monoclinic Y2CrNiO6 (space group P21/c) by r²SCAN -> maximum local spin moment 2.540 μ_B